| formula | symmetry | system | method | remark | result |
|---|---|---|---|---|---|
| a-In–Ga–Zn–O with cation ratio In:Ga:Zn = 1:3:2 | - | O atom (neighbours Ga at 1.86 Å (which has 4 O), Ga at 1.88 Å (4 O), Zn at 1.95 Å (4 O); 2.41 Å from the defect) at an O vacancy holding one H (charge +1; as H on metal; the missing O was bonded to 2 In, 1 Ga and 1 Zn; nearest metals In at 2.1 Å, In at 2.2 Å, Ga at 2.2 Å, Zn at 2.6 Å and Zn at 3.6 Å) | LAK ΔSCF on r2SCAN geometries | not checked against measurements; a learned potential made the glass; without the cell's charged background, about 0.2 eV higher per unit of positive charge | ΔEB(O 1s) with respect to the pristine-film O average 0.43 eV |
| α-cristobalite SiO2(101) with 4.9 F per nm² | - | O atom (bonded to O and Si of the surface) of adsorbed atomic O, coverage 0.61 per nm² | PBEsol ΔSCF on r2SCAN+rVV10 geometries | not checked against measurements; a bond of the surface opens; less sure, as electrons probably drifted into a level that the hole pulls down | O 1s chemical shift referenced to the oxygen atom bonded to 2 H in the free H2O molecule 0.21 eV |
| InGaZnO4 in a low-density amorphous state at 5.53 g/cm³ | - | O atom (neighbours In at 2.09 Å (which has 5 O), In at 2.14 Å (4 O), In at 2.21 Å (5 O), In at 2.21 Å (6 O)), undefected host, quenched structure no. 7 | HSE06 ΔSCF on r2SCAN geometries | not checked against measurements; a learned potential made the glass | ΔEB(O 1s) with respect to the pristine-film O average 0.03 eV |
| amorphous oxide of Ga and Zn in the atomic ratio 1:2 | - | O atom (neighbours Zn at 1.93 Å (which has 4 O), Zn at 1.95 Å (4 O), Zn at 2.00 Å (4 O), Zn at 2.13 Å (4 O)), undefected host, quenched structure no. 1 | r2SCAN ΔSCF | not checked against measurements; a learned potential made the glass | ΔEB(O 1s) with respect to the pristine-film O average -0.08 eV |
| ordered Hf0.5Zr0.5O2 | Pc | (V_O–V_O) defect complex, polar orthorhombic phase, Hf and Zr in alternate (001) planes, charge +2, on the O site with 2 Hf at 2.04 to 2.13 Å and 1 Zr at 2.17 Å and the O site with 2 Hf at 2.12 to 2.24 Å and 2 Zr at 2.15 to 2.26 Å, atom: O with 2 Hf at 2.09 to 2.72 Å and 2 Zr at 2.12 to 2.30 Å, 2.3 Å from the defect | PBEsol ΔSCF on r2SCAN geometries | such values missed their lab check | O 1s XPS chemical shift vs. the equivalent site in the defect-free crystal 0.62 eV; O 1s XPS chemical shift vs. the mean of all oxygen sites in the defect-free crystal 0.40 eV |
| hydroxylated wurtzite ZnO(0001) surface with 5.6 OH per nm² in bridge sites | - | O atom (in C2H3O2; bonded to C, and to Zn of the surface; one of 2 alike) of reacted acetic acid (split into C2H3O2 (on Zn) and H (on O)), coverage 0.92 × 10¹⁴ cm⁻² | PBEsol ΔSCF on r2SCAN+rVV10 geometries | not checked against measurements; the slab has an unscreened polarization field; other products may be lower | O 1s core-level shift with respect to C-bound O in gaseous AcOH -3.03 eV |
| o-Hf0.5Zr0.5O2(100)/a-Al2O3 heterostructure | - | O atom (bonded to 1 H at 0.98 Å, 2 Al at 1.86 to 1.97 Å and 1 Zr at 2.69 Å; bonded to the added H; 1.2 Å into the amorphous Al2O3 from the interface) at interstitial H (charge +1; 1.5 Å into the amorphous Al2O3 from the interface) in a stack | PBEsol ΔSCF on HSE06 geometries | atoms' shifts narrowly missed their lab check; one small model of the interface; the alloy is an ordered stand-in | change in the same atom's O 1s binding energy on introducing the defect 2.47 eV; initial-state component of the O 1s CLS vs. the same atom in the defect-free cell 1.87 eV; final-state contribution to the O 1s core-level shift relative to the same atom without the defect 0.60 eV |
| Ir(111) surface with a 1/4 ML (2×2) oxygen overlayer in fcc hollow sites | - | O atom (bonded to C, and to Ir of the surface) of intact adsorbed Mo(CO)6, coverage 0.98 × 10¹⁴ cm⁻² | r2SCAN ΔSCF on r2SCAN+rVV10 geometries | not checked against measurements; partly dissociated, with a bond stretched by over 18%; at best metastable, as a reacted form is lower; a bond of the surface opens | O 1s XPS chemical shift (work function of the adsorbate-free surface added) from O bound to C in gas-phase molybdenum hexacarbonyl -2.34 eV; initial-state part of the O 1s shift (relative to O bonded to C in gaseous hexacarbonylmolybdenum, after adding the adsorbate-free surface's work function) -0.03 eV; final-state (screening) part of the O 1s shift (relative to O bonded to C in gaseous hexacarbonylmolybdenum, after adding the adsorbate-free surface's work function) -2.31 eV |
| m-phase HfO2(001) on an amorphous SiO2 layer | - | O atom (bonded to 2 Si at 1.63 to 1.67 Å with an angle of 117°; 1.2 Å into the amorphous SiO2 from the interface) in a stack | PBEsol ΔSCF on HSE06 geometries | atoms' shifts narrowly missed their lab check; one small model of the interface; includes this model's interface dipole | O 1s BE shift vs. the mean BE inside m-HfO2 1.23 eV; initial-state part of the O 1s shift (relative to the mean line inside the monoclinic HfO2) 0.02 eV; final-state (screening) part of the O 1s shift (relative to the mean line inside the monoclinic HfO2) 1.21 eV |
| a-In–Ga–Zn–O with cation ratio In:Ga:Zn = 10:1:1 | - | O atom (of a hydroxyl; neighbours In at 2.13 Å (which has 6 O), In at 2.25 Å (6 O), In at 2.34 Å (6 O); H at 1.008 Å; 1.01 Å from the defect) at interstitial H (charge +1; as a hydroxyl; nearest metals Zn at 2.2 Å, In at 2.6 Å, In at 2.7 Å, In at 2.8 Å and In at 2.9 Å) | LAK ΔSCF on r2SCAN geometries | a learned potential made the glass; without the cell's charged background, about 0.2 eV higher per unit of positive charge | ΔEB(O 1s) with respect to the pristine-film O average 1.60 eV |
| a-In–Ga–Zn–O with cation ratio In:Ga:Zn = 2:2:1 | - | O atom (neighbours Ga at 1.78 Å (which has 4 O), Zn at 2.00 Å (5 O), In at 2.08 Å (6 O); 3.02 Å from the defect) at interstitial H (charge -1; as H on metal; nearest metals Ga at 1.6 Å, Ga at 2.4 Å, Zn at 2.5 Å, Zn at 3.0 Å and In at 3.5 Å) | LAK ΔSCF on r2SCAN geometries | not checked against measurements; a learned potential made the glass; usually not the lowest form at this charge; includes a lasting rearrangement of the glass; without the cell's charged background, about 0.2 eV higher per unit of positive charge | ΔEB(O 1s) with respect to the pristine-film O average -0.58 eV |
| corundum (aluminium oxide) | - | Y_Al, charge 0, atom: O with 4 Al at 1.87 to 2.05 Å, 3.1 Å from the defect | HSE06 ΔSCF on r2SCAN geometries | such values missed their lab check | change in oxygen 1s binding energy from its perfect-crystal value 0.05 eV |
| monoclinic hafnium dioxide | - | As_O, charge +1, on the O site with 3 Hf at 2.04 to 2.14 Å, atom: O with 1 As at 1.98 Å and 3 Hf at 2.09 to 2.21 Å, 2.0 Å from the defect | PBEsol ΔSCF on r2SCAN geometries | such values missed their lab check | O 1s XPS chemical shift vs. the equivalent site in the defect-free crystal 0.91 eV; O 1s XPS chemical shift vs. the mean of all oxygen sites in the defect-free crystal 0.68 eV |
| Si(110) with a full monolayer of H, one bound to each top Si atom | - | O atom (in C2H5O2; bonded to C, and to Si of the surface) of reacted acetic acid (turned into C2H5O2 (with H from the slab, on Si)), coverage 0.80 × 10¹⁴ cm⁻² | r2SCAN ΔSCF on r2SCAN+rVV10 geometries | not checked against measurements; other products may be lower | O 1s core-level shift with respect to C-bound O in gaseous AcOH -1.89 eV; O 1s binding-energy shift excluding final-state relaxation, relative to O bound to C in gaseous AcOH 0.64 eV; final-state contribution to the O 1s core-level shift relative to O bonded to C in gas-phase AcOH -2.53 eV |
| bixbyite In2O3 | Ia-3 | Bi on In's site, charge +2, on the In site with 6 O at 2.18 Å, atom: O with 1 Bi at 2.12 Å and 3 In at 2.20 to 2.30 Å, 2.1 Å from the defect | r2SCAN ΔSCF | such values missed their lab check | change in oxygen 1s binding energy from its perfect-crystal value 1.26 eV; initial-state contribution to the O 1s core-level shift relative to the perfect crystal 1.53 eV; final-state relaxation contribution to the O 1s BE shift from the perfect-lattice value -0.27 eV |